| crystal | space group | case | theory | remark | result |
|---|---|---|---|---|---|
| α-Al2O3 | - | Au(Al) defect, 1E20 defects/cm3 of charge -2, Au relaxes away from the ideal site, phonon scattering by carriers not included | r2SCAN + T-matrix and Boltzmann transport | this method missed its lab check on dopants that give free carriers; the defect's scattering is probably a little low | mean phonon-defect scattering rate from the force-constant change alone (2 THz) 1.6 ns⁻¹; mean phonon-defect scattering rate from the force-constant change alone (3 THz) 8.3 ns⁻¹; mean phonon-defect scattering rate from the force-constant change alone (4 THz) 33 ns⁻¹; mean phonon-defect scattering rate from the force-constant change alone (6 THz) 280 ns⁻¹; mean phonon-defect scattering rate from the force-constant change alone (8 THz) 200 ns⁻¹; mean phonon-defect scattering rate from the force-constant change alone (12 THz) 230 ns⁻¹ |
| monoclinic HfO2 | - | Al(Hf) defect, N_defect = 1e20 cm^-3, charge state +1, free-carrier scattering omitted | PBEsol (partly with r2SCAN force constants) + T-matrix and Boltzmann transport | the same calculation in r2SCAN missed its lab check on dopants that give free carriers; the defect's scattering is probably a little low; the host's anharmonic force constants fit less well than usual; rough, as a distortion around the defect is nearly unstable | mean phonon-defect scattering rate from the force-constant change alone (1.5 THz) 110 ns⁻¹; mean phonon-defect scattering rate from the force-constant change alone (2 THz) 29 ns⁻¹; mean phonon-defect scattering rate from the force-constant change alone (3 THz) 70 ns⁻¹; mean phonon-defect scattering rate from the force-constant change alone (4 THz) 81 ns⁻¹; mean phonon-defect scattering rate from the force-constant change alone (6 THz) 110 ns⁻¹; mean phonon-defect scattering rate from the force-constant change alone (8 THz) 120 ns⁻¹ |
| c-BN | - | Li(i) defect, N_defect = 1e20 cm^-3, charge state +1, free-carrier scattering omitted | PBEsol (partly with r2SCAN force constants) + T-matrix and Boltzmann transport | the same calculation in r2SCAN missed its lab check on dopants that give free carriers; the defect's scattering is probably a little low | mean phonon-defect scattering rate from the force-constant change alone (3 THz) 0.028 ns⁻¹; mean phonon-defect scattering rate from the force-constant change alone (4 THz) 0.090 ns⁻¹; mean phonon-defect scattering rate from the force-constant change alone (6 THz) 0.49 ns⁻¹; mean phonon-defect scattering rate from the force-constant change alone (8 THz) 1.6 ns⁻¹; mean phonon-defect scattering rate from the force-constant change alone (12 THz) 8.2 ns⁻¹; mean phonon-defect scattering rate from the force-constant change alone (16 THz) 32 ns⁻¹ |
| zinc-blende GeSi | - | Er(Si) defect, 1×10²⁰ cm⁻³ of off-center erbium in the -1 charge state, ordered host model, no scattering by free electrons or holes | r2SCAN + T-matrix and Boltzmann transport | this method missed its lab check on dopants that give free carriers; the real, disordered material conducts heat much less well; rough, as an atom is too loosely held to be harmonic | mean phonon-defect scattering rate from the force-constant change alone (0.5 THz) 0.20 ns⁻¹; mean phonon-defect scattering rate from the force-constant change alone (1 THz) 6.7 ns⁻¹; mean phonon-defect scattering rate from the force-constant change alone (1.5 THz) 400 ns⁻¹; mean phonon-defect scattering rate from the force-constant change alone (2 THz) 120 ns⁻¹; mean phonon-defect scattering rate from the force-constant change alone (3 THz) 130 ns⁻¹; mean phonon-defect scattering rate from the force-constant change alone (4 THz) 99 ns⁻¹ |
| zinc-blende AsB | - | Be(B) defect, N_defect = 1e20 cm^-3, charge state -1, free-carrier scattering omitted | PBEsol (partly with r2SCAN force constants) + T-matrix and Boltzmann transport | the same calculation in r2SCAN missed its lab check on dopants that give free carriers | mean phonon-defect scattering rate from the force-constant change alone (1.5 THz) 0.072 ns⁻¹; mean phonon-defect scattering rate from the force-constant change alone (2 THz) 0.24 ns⁻¹; mean phonon-defect scattering rate from the force-constant change alone (3 THz) 1.8 ns⁻¹; mean phonon-defect scattering rate from the force-constant change alone (4 THz) 16 ns⁻¹; mean phonon-defect scattering rate from the force-constant change alone (6 THz) 26 ns⁻¹; mean phonon-defect scattering rate from the force-constant change alone (8 THz) 23 ns⁻¹ |
| ZnInGaO4 | R3m | W on Ga's site, ordered model, charge +3, no free-carrier scattering, 1e20 defects/cm³ | PBEsol (partly with r2SCAN force constants) + T-matrix and Boltzmann transport | the same calculation in r2SCAN missed its lab check on dopants that give free carriers; the defect's scattering is probably a little low; the real, disordered material conducts heat much less well | mean phonon-defect scattering rate from the force-constant change alone (0.5 THz) 0.034 ns⁻¹; mean phonon-defect scattering rate from the force-constant change alone (1 THz) 0.45 ns⁻¹; mean phonon-defect scattering rate from the force-constant change alone (1.5 THz) 2.2 ns⁻¹; mean phonon-defect scattering rate from the force-constant change alone (2 THz) 10 ns⁻¹; mean phonon-defect scattering rate from the force-constant change alone (3 THz) 77 ns⁻¹; mean phonon-defect scattering rate from the force-constant change alone (4 THz) 93 ns⁻¹ |
| wurtzite BeO | P63mc | B on Be's site, charge +1, no free-carrier scattering, 1e20 defects/cm³ | HSE06 (partly with r2SCAN force constants) + T-matrix and Boltzmann transport | the same calculation in r2SCAN missed its lab check on dopants that give free carriers; the defect's scattering is probably a little low | mean phonon-defect scattering rate from the force-constant change alone (3 THz) 0.032 ns⁻¹; mean phonon-defect scattering rate from the force-constant change alone (4 THz) 0.13 ns⁻¹; mean phonon-defect scattering rate from the force-constant change alone (6 THz) 1.1 ns⁻¹; mean phonon-defect scattering rate from the force-constant change alone (8 THz) 4.9 ns⁻¹; mean phonon-defect scattering rate from the force-constant change alone (12 THz) 42 ns⁻¹; mean phonon-defect scattering rate from the force-constant change alone (16 THz) 83 ns⁻¹ |
| corundum-type Ga2O3 | - | Zn(Ga) defect, N_defect = 1e20 cm^-3, charge state -1, free-carrier scattering omitted | r2SCAN + T-matrix and Boltzmann transport | this method missed its lab check on dopants that give free carriers; the defect's scattering is probably a little low | mean phonon-defect scattering rate from the force-constant change alone (1.5 THz) 0.14 ns⁻¹; mean phonon-defect scattering rate from the force-constant change alone (2 THz) 0.48 ns⁻¹; mean phonon-defect scattering rate from the force-constant change alone (3 THz) 5.3 ns⁻¹; mean phonon-defect scattering rate from the force-constant change alone (4 THz) 29 ns⁻¹; mean phonon-defect scattering rate from the force-constant change alone (6 THz) 32 ns⁻¹; mean phonon-defect scattering rate from the force-constant change alone (8 THz) 59 ns⁻¹ |
| β-N4Si3 | - | Zn(i) defect, N_defect = 1e20 cm^-3, charge state +2, free-carrier scattering omitted | HSE06 (partly with r2SCAN force constants) + T-matrix and Boltzmann transport | the same calculation in r2SCAN missed its lab check on dopants that give free carriers; the defect's scattering is probably a little low; this method makes the pure crystal's conductivity far too high; rough, as an atom is too loosely held to be harmonic | mean phonon-defect scattering rate from the force-constant change alone (2 THz) 0.28 ns⁻¹; mean phonon-defect scattering rate from the force-constant change alone (3 THz) 3.2 ns⁻¹; mean phonon-defect scattering rate from the force-constant change alone (4 THz) 4.4 ns⁻¹; mean phonon-defect scattering rate from the force-constant change alone (6 THz) 45 ns⁻¹; mean phonon-defect scattering rate from the force-constant change alone (8 THz) 62 ns⁻¹; mean phonon-defect scattering rate from the force-constant change alone (12 THz) 69 ns⁻¹ |
| hexagonal GaN | - | Si(i) defect, N_defect = 1e20 cm^-3, charge state +4, free-carrier scattering omitted | PBEsol (partly with r2SCAN force constants) + T-matrix and Boltzmann transport | the same calculation in r2SCAN missed its lab check on dopants that give free carriers; the defect's scattering is probably a little low | mean phonon-defect scattering rate from the force-constant change alone (1 THz) 0.20 ns⁻¹; mean phonon-defect scattering rate from the force-constant change alone (1.5 THz) 1.3 ns⁻¹; mean phonon-defect scattering rate from the force-constant change alone (2 THz) 6.3 ns⁻¹; mean phonon-defect scattering rate from the force-constant change alone (3 THz) 130 ns⁻¹; mean phonon-defect scattering rate from the force-constant change alone (4 THz) 150 ns⁻¹; mean phonon-defect scattering rate from the force-constant change alone (6 THz) 170 ns⁻¹ |
| 3C-CSi | F-43m, no. 216 | Ge(C) defect, electrically neutral, 1x10^20 defects/cc | r2SCAN + T-matrix and Boltzmann transport | this method missed its lab check | mean phonon-defect scattering rate from the force-constant change alone (2 THz) 0.057 ns⁻¹; mean phonon-defect scattering rate from the force-constant change alone (3 THz) 0.32 ns⁻¹; mean phonon-defect scattering rate from the force-constant change alone (4 THz) 1.2 ns⁻¹; mean phonon-defect scattering rate from the force-constant change alone (6 THz) 11 ns⁻¹; mean phonon-defect scattering rate from the force-constant change alone (8 THz) 100 ns⁻¹; mean phonon-defect scattering rate from the force-constant change alone (12 THz) 74 ns⁻¹ |
| α-Ge | - | Ti(Ge) defect, electrically neutral, 1x10^20 defects/cc | HSE06 (partly with r2SCAN force constants) + T-matrix and Boltzmann transport | the same calculation in r2SCAN missed its lab check; from a small supercell, whose images affect the defect strongly | mean phonon-defect scattering rate from the force-constant change alone (0.5 THz) 0.12 ns⁻¹; mean phonon-defect scattering rate from the force-constant change alone (1 THz) 2.3 ns⁻¹; mean phonon-defect scattering rate from the force-constant change alone (1.5 THz) 23 ns⁻¹; mean phonon-defect scattering rate from the force-constant change alone (2 THz) 170 ns⁻¹; mean phonon-defect scattering rate from the force-constant change alone (3 THz) 70 ns⁻¹; mean phonon-defect scattering rate from the force-constant change alone (4 THz) 15 ns⁻¹ |
| diamond cubic Si | Fd-3m, no. 227 | W(i) defect, electrically neutral, 1x10^20 defects/cc | r2SCAN + T-matrix and Boltzmann transport | this method missed its lab check | mean phonon-defect scattering rate from the force-constant change alone (1 THz) 0.028 ns⁻¹; mean phonon-defect scattering rate from the force-constant change alone (1.5 THz) 0.18 ns⁻¹; mean phonon-defect scattering rate from the force-constant change alone (2 THz) 0.78 ns⁻¹; mean phonon-defect scattering rate from the force-constant change alone (3 THz) 19 ns⁻¹; mean phonon-defect scattering rate from the force-constant change alone (4 THz) 140 ns⁻¹; mean phonon-defect scattering rate from the force-constant change alone (6 THz) 150 ns⁻¹ |
| wurtzite AlN | - | As(Al) defect, 1E20 defects/cm3 of charge -2, As relaxes away from the ideal site, phonon scattering by carriers not included | PBEsol (partly with r2SCAN force constants) + T-matrix and Boltzmann transport | the same calculation in r2SCAN missed its lab check on dopants that give free carriers; the defect's scattering is probably a little low; from a small supercell, whose images affect the defect strongly | mean phonon-defect scattering rate from the force-constant change alone (2 THz) 4.2 ns⁻¹; mean phonon-defect scattering rate from the force-constant change alone (3 THz) 75 ns⁻¹; mean phonon-defect scattering rate from the force-constant change alone (4 THz) 140 ns⁻¹; mean phonon-defect scattering rate from the force-constant change alone (6 THz) 190 ns⁻¹; mean phonon-defect scattering rate from the force-constant change alone (8 THz) 190 ns⁻¹; mean phonon-defect scattering rate from the force-constant change alone (12 THz) 150 ns⁻¹ |
| zinc-blende AsIn | F-43m, no. 216 | Ca(In) defect, N_defect = 1e20 cm^-3, charge state -1, free-carrier scattering omitted | r2SCAN + T-matrix and Boltzmann transport | this method missed its lab check on dopants that give free carriers; the defect's scattering is probably a little low; the host's gap nearly or wholly closes in this functional | mean phonon-defect scattering rate from the force-constant change alone (0.5 THz) 0.41 ns⁻¹; mean phonon-defect scattering rate from the force-constant change alone (1 THz) 49 ns⁻¹; mean phonon-defect scattering rate from the force-constant change alone (1.5 THz) 66 ns⁻¹; mean phonon-defect scattering rate from the force-constant change alone (2 THz) 39 ns⁻¹ |
| bixbyite In2O3 | Ia-3, no. 206 | Ta(In) defect, 1 × 10²⁰ cm⁻³ defects in the +2 charge state on C2 indium sites, excluding phonon scattering by free carriers | HSE06 (partly with r2SCAN force constants) + T-matrix and Boltzmann transport | the same calculation in r2SCAN missed its lab check on dopants that give free carriers; the defect's scattering is probably a little low | mean phonon-defect scattering rate from the force-constant change alone (0.5 THz) 0.017 ns⁻¹; mean phonon-defect scattering rate from the force-constant change alone (1 THz) 0.28 ns⁻¹; mean phonon-defect scattering rate from the force-constant change alone (1.5 THz) 1.5 ns⁻¹; mean phonon-defect scattering rate from the force-constant change alone (2 THz) 5.3 ns⁻¹; mean phonon-defect scattering rate from the force-constant change alone (3 THz) 47 ns⁻¹; mean phonon-defect scattering rate from the force-constant change alone (4 THz) 55 ns⁻¹ |
| zinc-blende InP | F-43m | interstitial Cu, charge +1, no free-carrier scattering, 1e20 defects/cm³ | r2SCAN + T-matrix and Boltzmann transport | this method missed its lab check on dopants that give free carriers; the defect's scattering is probably a little low; rough, as an atom is too loosely held to be harmonic | mean phonon-defect scattering rate from the force-constant change alone (0.5 THz) 0.0093 ns⁻¹; mean phonon-defect scattering rate from the force-constant change alone (1 THz) 0.39 ns⁻¹; mean phonon-defect scattering rate from the force-constant change alone (1.5 THz) 11 ns⁻¹; mean phonon-defect scattering rate from the force-constant change alone (2 THz) 39 ns⁻¹; mean phonon-defect scattering rate from the force-constant change alone (3 THz) 37 ns⁻¹ |
| monoclinic O2Zr | - | Sn(Zr) defect, electrically neutral, 1x10^20 defects/cc | PBEsol (partly with r2SCAN force constants) + T-matrix and Boltzmann transport | the same calculation in r2SCAN missed its lab check; the host's anharmonic force constants fit less well than usual | mean phonon-defect scattering rate from the force-constant change alone (1.5 THz) 0.88 ns⁻¹; mean phonon-defect scattering rate from the force-constant change alone (2 THz) 3.0 ns⁻¹; mean phonon-defect scattering rate from the force-constant change alone (3 THz) 23 ns⁻¹; mean phonon-defect scattering rate from the force-constant change alone (4 THz) 22 ns⁻¹; mean phonon-defect scattering rate from the force-constant change alone (6 THz) 15 ns⁻¹; mean phonon-defect scattering rate from the force-constant change alone (8 THz) 30 ns⁻¹ |
| zinc-blende GaSb | F-43m, no. 216 | Ge(Ga) defect, N_defect = 1e20 cm^-3, charge state +1, free-carrier scattering omitted | HSE06 (partly with r2SCAN force constants) + T-matrix and Boltzmann transport | the same calculation in r2SCAN missed its lab check on dopants that give free carriers; the defect's scattering is probably a little low; the change in the bonds probably reaches beyond the atoms calculated | mean phonon-defect scattering rate from the force-constant change alone (0.5 THz) 0.0022 ns⁻¹; mean phonon-defect scattering rate from the force-constant change alone (1 THz) 0.043 ns⁻¹; mean phonon-defect scattering rate from the force-constant change alone (1.5 THz) 1.6 ns⁻¹; mean phonon-defect scattering rate from the force-constant change alone (2 THz) 8.9 ns⁻¹; mean phonon-defect scattering rate from the force-constant change alone (3 THz) 1.4 ns⁻¹ |
| B1 MgO | - | As(O) defect, 1 × 10^20 defects per cm^3, each with charge +1 and 2 unpaired electrons, no phonon scattering by free carriers | HSE06 (partly with r2SCAN force constants) + T-matrix and Boltzmann transport | the same calculation in r2SCAN missed its lab check on dopants that give free carriers; the defect's scattering is probably a little low; leaves out scattering by the defect's spin or reorientation | mean phonon-defect scattering rate from the force-constant change alone (2 THz) 1.6 ns⁻¹; mean phonon-defect scattering rate from the force-constant change alone (3 THz) 9.8 ns⁻¹; mean phonon-defect scattering rate from the force-constant change alone (4 THz) 42 ns⁻¹; mean phonon-defect scattering rate from the force-constant change alone (6 THz) 290 ns⁻¹; mean phonon-defect scattering rate from the force-constant change alone (8 THz) 220 ns⁻¹; mean phonon-defect scattering rate from the force-constant change alone (12 THz) 270 ns⁻¹ |
| rutile GeO2 | - | As(Ge) defect, N_defect = 1e20 cm^-3, charge state +1, free-carrier scattering omitted | r2SCAN + T-matrix and Boltzmann transport | this method missed its lab check on dopants that give free carriers; the defect's scattering is probably a little low; the change in the bonds probably reaches beyond the atoms calculated | mean phonon-defect scattering rate from the force-constant change alone (1.5 THz) 0.037 ns⁻¹; mean phonon-defect scattering rate from the force-constant change alone (2 THz) 0.12 ns⁻¹; mean phonon-defect scattering rate from the force-constant change alone (3 THz) 0.77 ns⁻¹; mean phonon-defect scattering rate from the force-constant change alone (4 THz) 3.4 ns⁻¹; mean phonon-defect scattering rate from the force-constant change alone (6 THz) 18 ns⁻¹; mean phonon-defect scattering rate from the force-constant change alone (8 THz) 23 ns⁻¹ |
| diamond (C) | - | As(C) defect, N_defect = 1e20 cm^-3, charge state +1, free-carrier scattering omitted | HSE06 (partly with r2SCAN force constants) + T-matrix and Boltzmann transport | the same calculation in r2SCAN missed its lab check on dopants that give free carriers; from a small supercell, whose images affect the defect strongly | mean phonon-defect scattering rate from the force-constant change alone (4 THz) 0.050 ns⁻¹; mean phonon-defect scattering rate from the force-constant change alone (6 THz) 0.27 ns⁻¹; mean phonon-defect scattering rate from the force-constant change alone (8 THz) 0.94 ns⁻¹; mean phonon-defect scattering rate from the force-constant change alone (12 THz) 6.3 ns⁻¹; mean phonon-defect scattering rate from the force-constant change alone (16 THz) 45 ns⁻¹; mean phonon-defect scattering rate from the force-constant change alone (24 THz) 62 ns⁻¹ |
| zinc-blende AlP | F-43m, no. 216 | Cl(P) defect, N_defect = 1e20 cm^-3, charge state +2, free-carrier scattering omitted | r2SCAN + T-matrix and Boltzmann transport | this method missed its lab check on dopants that give free carriers; the defect's scattering is probably a little low | mean phonon-defect scattering rate from the force-constant change alone (1 THz) 0.43 ns⁻¹; mean phonon-defect scattering rate from the force-constant change alone (1.5 THz) 3.1 ns⁻¹; mean phonon-defect scattering rate from the force-constant change alone (2 THz) 22 ns⁻¹; mean phonon-defect scattering rate from the force-constant change alone (3 THz) 76 ns⁻¹; mean phonon-defect scattering rate from the force-constant change alone (4 THz) 27 ns⁻¹; mean phonon-defect scattering rate from the force-constant change alone (6 THz) 41 ns⁻¹ |
| zinc-blende GaP | - | Ge(P) defect, N_defect = 1e20 cm^-3, charge state -1, free-carrier scattering omitted | PBEsol (partly with r2SCAN force constants) + T-matrix and Boltzmann transport | the same calculation in r2SCAN missed its lab check on dopants that give free carriers; the defect's scattering is probably a little low | mean phonon-defect scattering rate from the force-constant change alone (0.5 THz) 0.0017 ns⁻¹; mean phonon-defect scattering rate from the force-constant change alone (1 THz) 0.033 ns⁻¹; mean phonon-defect scattering rate from the force-constant change alone (1.5 THz) 0.24 ns⁻¹; mean phonon-defect scattering rate from the force-constant change alone (2 THz) 2.0 ns⁻¹; mean phonon-defect scattering rate from the force-constant change alone (3 THz) 31 ns⁻¹ |